[DFT-r2SCAN] Ba2TlNbO6 (I4/m, #87): Hill shear modulus = 43.01 GPa, VRH-averaged elastic modulus E = 117.1 GPa, elastic modulus C11 = 219.8 GPa, elastic modulus C12 = 86.97 GPa, elastic modulus C13 = 106.0 GPa
[DFT-PBEsol] Zn2Hg4Se5Te (P3m1, #156): Hill shear modulus = 15.90 GPa, VRH-averaged elastic modulus E = 43.23 GPa, elastic modulus C11 = 69.29 GPa, elastic modulus C12 = 41.43 GPa, elastic modulus C13 = 37.14 GPa, elastic modulus C33 = 93.64 GPa
[DFT (LDA)] Ti6Al2O (Fm-3m, #225): Hill shear modulus = 64.85 GPa, VRH-averaged elastic modulus E = 170.5 GPa, elastic modulus C11 = 193.6 GPa, elastic modulus C12 = 133.4 GPa, elastic modulus C44 = 107.7 GPa, Hill-averaged Poisson ratio = 0.315
[PET-OMat-S (machine-learned potential)] HfNbPd (P4/nmm): Hill shear modulus = 38.55 GPa, VRH-averaged elastic modulus E = 105.6 GPa, elastic modulus C11 = 173.8 GPa, elastic modulus C12 = 101.9 GPa, elastic modulus C13 = 114.7 GPa, elastic modulus C33 = 210.7 GPa
[PET-OMat-S (machine-learned potential)] Hf4CoP (I422): Hill shear modulus = 51.02 GPa, VRH-averaged elastic modulus E = 135.6 GPa, elastic modulus C11 = 204.9 GPa, elastic modulus C12 = 115.6 GPa, elastic modulus C13 = 92.54 GPa, elastic modulus C33 = 182.2 GPa
[PET-OMat-S+D3(BJ) (machine-learned potential)] K2HgBrCl3 (Cm, #8): Hill shear modulus = 6.34 GPa, VRH-averaged elastic modulus E = 16.32 GPa, highest Γ-point phonon frequency of the simulation cell = 232.9 1/cm, Hill-averaged Poisson ratio = 0.287, polycrystalline longitudinal sound velocity = 2.373 km s⁻¹, polycrystalline shear wave velocity = 1.297 km s⁻¹
[DFT-PBEsol] Zr4Si3GeTe2Se2 (Fmm2, #42): Hill shear modulus = 66.56 GPa, VRH-averaged elastic modulus E = 161.1 GPa, highest Γ-point phonon frequency of the simulation cell = 339.0 1/cm, energy relative to the composition-weighted average of Zr2Si2TeSe and Zr2Ge2TeSe in their P4mm forms = 2.757 meV atom⁻¹, Hill-averaged Poisson ratio = 0.210, polycrystalline longitudinal sound velocity = 5.245 km s⁻¹
[PET-OMat-S+D3(BJ) (machine-learned potential)] K2Li2SnTe4 (C222, #21): Hill shear modulus = 5.99 GPa, VRH-averaged elastic modulus E = 15.71 GPa, Hill-averaged Poisson ratio = 0.312, polycrystalline longitudinal sound velocity = 2.313 km s⁻¹, polycrystalline shear wave velocity = 1.208 km s⁻¹, Debye temperature ΘD from the average sound velocity = 126.2 K
[SevenNet-l3i5 (machine-learned potential)] TiMo3Ga2C2 (P3m1): Hill shear modulus = 65.61 GPa, VRH-averaged elastic modulus E = 175.8 GPa, elastic modulus C11 = 257.3 GPa, elastic modulus C12 = 127.3 GPa, elastic modulus C13 = 150.5 GPa, elastic modulus C33 = 286.1 GPa
[DFT-PBEsol] B3N2P (I-4m2): Hill shear modulus = 252.7 GPa, VRH-averaged elastic modulus E = 579.8 GPa, elastic modulus C11 = 611.5 GPa, elastic modulus C12 = 52.22 GPa, elastic modulus C13 = 143.3 GPa
[MACE-MPA-0 (machine-learned potential)] K2HfRuO6 (Fm-3m, #225): Hill shear modulus = 82.90 GPa, VRH-averaged elastic modulus E = 210.2 GPa, elastic modulus C11 = 310.3 GPa, elastic modulus C12 = 70.99 GPa, elastic modulus C44 = 64.60 GPa, Hill-averaged Poisson ratio = 0.268
[PET-OMAD-S (machine-learned potential)] In2SnSe4 (C2/m, #12): Hill shear modulus = 20.04 GPa, VRH-averaged elastic modulus E = 51.89 GPa, Hill-averaged Poisson ratio = 0.295, polycrystalline longitudinal sound velocity = 3.406 km s⁻¹, polycrystalline shear wave velocity = 1.837 km s⁻¹, Debye temperature ΘD from the average sound velocity = 204.7 K
[DFT (LDA)] NaAgS (Cmme, #67): Hill shear modulus = 6.08 GPa, VRH-averaged elastic modulus E = 17.22 GPa, Hill-averaged Poisson ratio = 0.417, polycrystalline longitudinal sound velocity = 3.265 km s⁻¹, polycrystalline shear wave velocity = 1.232 km s⁻¹
[DFT-PBEsol] Rb2K3AuO2Te (Pmm2, #25): Hill shear modulus = 10.96 GPa, VRH-averaged elastic modulus E = 28.47 GPa, Hill-averaged Poisson ratio = 0.299, polycrystalline longitudinal sound velocity = 3.141 km s⁻¹, polycrystalline shear wave velocity = 1.682 km s⁻¹
[SevenNet-l3i5 (machine-learned potential)] CsAgC2 (P4/mmm, #123): Hill shear modulus = 13.83 GPa, VRH-averaged elastic modulus E = 35.59 GPa, elastic modulus C11 = 31.85 GPa, elastic modulus C12 = 14.35 GPa, elastic modulus C13 = 2.35 GPa, elastic modulus C33 = 208.2 GPa
[PET-OMat-S (machine-learned potential)] HfZrZnN (C2/m, #12): Hill shear modulus = 75.81 GPa, VRH-averaged elastic modulus E = 189.3 GPa, highest Γ-point phonon frequency of the simulation cell = 522.5 1/cm, energy relative to the composition-weighted average of Hf2ZnN and Zr2ZnN in their R-3m forms = -2.492 meV atom⁻¹, Hill-averaged Poisson ratio = 0.249, polycrystalline longitudinal sound velocity = 4.991 km s⁻¹